Simulation summary

According to DFT (r2SCAN), rhombohedral Ni₃Se₂ has a DOS asymmetry about the Fermi level (excess of states just below over just above) of 5 % and a smaller of the densities of states just below and just above the Fermi level of 0.39 per eV per atom.